First-principles data

Q: What does optB86b-vdW give for Ta4W3Ir [Pmmm]?
A: The density of states within about 0.4 eV of the Fermi level is 0.529 states/eV per atom.

Q: What does r2SCAN+rVV10 give for TiHfAsP [P-3m1, #164]?
A: The density of states within about 0.4 eV of the Fermi level is 0.327 states/eV per atom.

Q: What does LDA+SOC give for Ga incorporated on the Ge sublattice (Ga_Ge) in Nb4GeC2Sb [P-6m2, #187] (1 in 4)?
A: The density of states within about 0.4 eV of the Fermi level is 0.471 states/eV per atom.

Task: estimate the PBEsol result for a neutral vacancy on the Ta sublattice (V_Ta) in Al5Ta4 [I4/mmm, #139] (27-atom cell).
Answer: density of states within about 0.4 eV of the Fermi level 0.484 states/eV per atom

Q: What does HSE06 give for a neutral Mg-on-Al antisite (Mg_Al) in AlLa5Mg4 [P4/mmm, #123] (40-atom cell)?
A: The density of states within about 0.4 eV of the Fermi level is 0.814 states/eV per atom.

Task: estimate the MS2 result for Ni2Ru2Mo [Fmm2, #42].
Answer: density of states within about 0.4 eV of the Fermi level 1.185 states/eV per atom

Q: What does OFR2 give for vanadium incorporated on the Co sublattice in Co2B [I4/mcm, #140] (25% V)?
A: The density of states within about 0.4 eV of the Fermi level is 0.752 states/eV per atom, the spin polarisation near the Fermi level is -2.85 %, the net spin moment of the cell is 3.435 μB and the largest spin moment on one atom is 1.164 μB.

Task: estimate the PBEsol result for a neutral B interstitial in BaMgGa3 [I-4m2] (25-atom cell).
Answer: density of states within about 0.4 eV of the Fermi level 0.374 states/eV per atom

Q: What does r2SCAN+SOC give for a neutral Zn-on-Sc antisite (Zn_Sc) in Zn4ScLa [F-43m, #216] (24-atom cell)?
A: The density of states within about 0.4 eV of the Fermi level is 0.588 states/eV per atom.

Task: estimate the rev-vdW-DF2 result for a neutral Hf-on-Nb antisite (Hf_Nb) in NbHf5N6 [R32, #155] (48-atom cell).
Answer: density of states within about 0.4 eV of the Fermi level 0.274 states/eV per atom

Task: estimate the r2SCAN result for a neutral vacancy on the Ir sublattice (V_Ir) (next to 12 Ir) in ZnIr7 [Fm-3m, #225] (32-atom cell).
Answer: density of states within about 0.4 eV of the Fermi level 0.812 states/eV per atom

Task: estimate the optB86b-vdW result for Mo incorporated on the Al sublattice (Mo_Al) in B2 AlNi (1 in 16).
Answer: density of states within about 0.4 eV of the Fermi level 0.543 states/eV per atom

Task: estimate the LDA result for Zn4Ni4Co4ZrHf3 [P-43m, #215].
Answer: density of states within about 0.4 eV of the Fermi level 0.717 states/eV per atom

Task: estimate the MS1 result for Mo incorporated on the W sublattice (Mo_W) in Pt3W [P6_3/mmc, #194] (1 in 6).
Answer: density of states within about 0.4 eV of the Fermi level 0.606 states/eV per atom

Q: What does HSE06 give for In4AuPd7 [Cm, #8] (middle pair)?
A: The density of states within about 0.4 eV of the Fermi level is 0.267 states/eV per atom.

Task: estimate the HISS result for a neutral vanadium-on-In antisite in InV4Nb [F-43m, #216] (24-atom cell).
Answer: density of states within about 0.4 eV of the Fermi level 0.768 states/eV per atom